Q: What does r²SCAN give for rhombohedral SrPt2Al intermetallic (space group #166)?
A: The bulk elastic modulus is 120 GPa.